formula & symmetry & system & method & remark & result \\
\hline
surface reaction CH$_3$CH$_2$OH(ads) → CH$_2$CH$_2$OH(ads) + H(ads) on Ir(111) precovered with 1.9 ethylcyclopentadienyl groups per nm² & - & surface cell area 1.61 nm² & harmonic transition-state theory on r²SCAN+rVV10//rev-vdW-DF2 & the same calculation in rev-vdW-DF2 missed its lab check on clean surfaces' barriers; any barrier to entering the layer is left out & log₁₀ of the reaction probability per gas-surface collision at 300 °C, without blocking by the layer -3.7 \\
rhodium aluminide & No. 221 & substitutional germanium on the rhodium site, element-rich limits at μ$_i$ = μ$_i$(pure element) or where a vacancy formation energy reaches zero, other compounds neglected & optB86b-vdW on r²SCAN geometries & not checked against measurements & heat of solution of bulk germanium at the Rh-rich limit 3.48 eV; heat of solution of bulk germanium at the Al-rich limit 1.75 eV \\